We ran HSE06 hybrid DFT on triclinic Fe$_{4}$AsP$_{3}$Se$_{4}$ [P1, no. 1] and found that its energy of mixing ΔE$_{mix}$ (reference states: FePSe and FeAsSe, both in space group P21/c) is 8.733 meV per atom.